[SiO₂(C₆H₅O₃)(OH)]2− in water, tetrahedral, singlet, ligand bound by 1 phenolic O; ligand, in any protonation state: maltolate by B3LYP-D4/C-PCM with 12 explicit outer waters (remark: a structure keeps a stray imaginary mode) -> mean Si–O(phenolic) bond length 1.720 angstrom, ⟨r(Si–O_oxo)⟩ 1.596 angstrom, average Si–OH bond length 1.661 angstrom, number of hydrogen bonds accepted from the solute by outer-shell water molecules 1, number of H-bonds accepted from outer-shell waters 8